We ran ωB97M-V/C-PCM//B3LYP-D4 on NH$_{2}$O⁻-induced splitting of Si(OSiH$_{3}$)(OH)$_{2}$-OSiH$_{3}$ (SiO$_{2}$ model cluster) at its Si–O bond under aqueous conditions (1 M etchant, 3 more waters treated explicitly, associative channel) (remark: this method missed its lab check) and found that its maximum Gibbs energy rise from the reactants or any minimum to a later transition state at 25 °C is 59.4 kJ/mol and its base-10 logarithm of the per-bond Eyring rate in s⁻¹ at 25 °C and an etchant concentration of 1 mol L⁻¹ is 2.4. We ran HSE06 ΔSCF on r2SCAN geometries on an O atom (neighbours In at 2.07 Å (which has 6 O), In at 2.09 Å (5 O), In at 2.11 Å (5 O); 2.71 Å from the defect) at interstitial H (charge -1; as H on metal; nearest metals In at 2.0 Å, In at 2.0 Å, In at 2.6 Å, In at 2.8 Å and In at 3.4 Å) in In$_{2}$O$_{3}$ in the amorphous phase (remark: not checked against measurements; a learned potential made the glass; usually not the lowest form at this charge; without the cell's charged background, about 0.2 eV higher per unit of positive charge) and found that its XPS chemical shift ΔE$_{b}$ of the O 1s level relative to its mean in the defect-free film is -0.88 eV. When a short-circuited W(110)/Hf$_{0.5}$Zr$_{0.5}$O$_{2}$(001)/W(110) capacitor with a polar Pca2_1 film (8 cation planes thick, ordered alloy, bcc W strained to fit the film, abrupt single-domain model, polarization counted from cubic fluorite, with Ti in place of all the outermost cations at its top interface, polarized away from the top interface, planes counted from the interface that the polarization points away from) is calculated with r2SCAN+rVV10 (remark: not checked against measurements), the average Bader charge of the cations in cation plane 7 is 2.66 e and the average Bader charge of the cations in cation plane 8 is 2.29 e. We ran HSE06 (partly with r2SCAN force constants) + T-matrix and Boltzmann transport on Ba on Si's site in 3C-SiC (space group F-43m) (charge +2, 4 unpaired electrons, no free-carrier scattering, 1e20 defects/cm³) (remark: the same calculation in r2SCAN missed its lab check on dopants that give free carriers; the defect's scattering is probably a little low; leaves out scattering by the defect's spin or reorientation; may not be converged in the phonon mesh) and found that its phononic thermal conductivity k$_{ph}$ at 200 K is 207 W/(m K), its phononic thermal conductivity k$_{ph}$ at 400 K is 149 W/(m K) and its phononic thermal conductivity k$_{ph}$ at 600 K is 115 W/(m K). We ran r2SCAN+rVV10 on GaN (wurtzite), Sc content 41.7% of all cation sites, Sc in alternate (0001) layers only (fully relaxed Ga$_{28}$Sc$_{20}$N$_{48}$ supercell) and found that its volume per cation is 25.08 Å^3, its c/a is 1.574 and its average internal parameter u is 0.3863. We ran PBE0-D3(BJ)/SMD//B3LYP-D4 with no outer waters on the aqueous conversion of [VO2(C2O4)(H2O)]⁻ (distorted trigonal bipyramidal, singlet, ligand bound by 2 carboxyl O) to [VO(C2O4)(OH)2(H2O)]⁻ (octahedral, singlet, ligand bound by 2 carboxyl O) (balanced by liquid water; ligand, in any protonation state: oxalate) (remark: not checked against measurements) and found that its standard free energy change ΔG° at 25 °C is 11.1 kJ/mol. We ran DFT-PBEsol on coherently strained Pd on Cu(110) (remark: the same calculation in r2SCAN+rVV10 missed its lab check on wetting) and found that its formation energy per atom of monolayer 1 relative to the unstrained bulk metal (negative = wetting) is -0.10 eV, its ΔE per atom for adding monolayer 2 from unstrained bulk metal is 0.18 eV, its ΔE per atom for adding monolayer 3 from unstrained bulk metal is 0.16 eV, its surface energy change Δγ at 1 ML, with the film metal referenced to its bulk is -0.17 J/m², its −E$_{ads}$ per atom for the first monolayer, relative to free atoms (positive = bound) is 4.54 eV and its energy of the substrate-capped first monolayer relative to the uncapped overlayer, per film atom is -0.10 eV. We ran DLPNO-CCSD(T)/CBS//B3LYP-D4 plus ωB97M-V/SMD solvation on the aqueous cleavage of the Si-H bond of SiH2(GeH3)-H (a cluster model of SiGe) by HF (3 further explicit waters, etchant at 1 mol/L, associative path) (remark: this method missed its lab check) and found that its Gibbs free energy of association of the separated reactants into the reactant complex at 25 °C is 28.6 kJ/mol, its free energy of the adduct intermediate relative to the isolated reactants at 25 °C is 86.8 kJ/mol, its free energy of the Si–H cleavage/H-transfer transition state TS2 at 25 °C relative to the reactants at infinite separation is 93.4 kJ/mol and its free energy of the product complex with respect to the isolated reactants at 25 °C is -34.8 kJ/mol.